DFT results

Compound; Symmetry; Case; Method; Result
Cu3K2CsAs2; R-3m; -; r2SCAN+SOC; theoretical electronic band gap 1.3 eV
Zn4SSe3; I-42m; -; r²SCAN; "lowest Γ-point phonon frequency excluding acoustic modes (imaginary reported as negative) 75.71 cm-1; ε∞ (isotropic average) 6.158; static refractive index n(0) averaged over directions 2.482; extraordinary minus ordinary refractive index 0.001"
HgCd2S2Te; I-4m2; -; r²SCAN; V/N 29 Å³/atom
Co4Al3Si; P4/mmm; -; r²SCAN; formation energy -0.5 eV per atom
GaMg3La4; R-3m; -; PET-OMAD-S (machine-learned potential); lowest Γ-point phonon frequency excluding acoustic modes (imaginary reported as negative) 50.00 cm-1
In3Sc4N7; R3m; uniaxial strain ∥ [0001]: -4.5%, transverse dimensions constant; r²SCAN; theoretical minimum direct band gap 1.887 eV
Al2W3Si4; C2; -; revTPSS; density of states within about 0.2 eV of the Fermi energy 0.411 states/eV per atom
CsRb2At3; P-3m1; -; GGA-PBEsol; elastic Debye temperature θD 84.15 K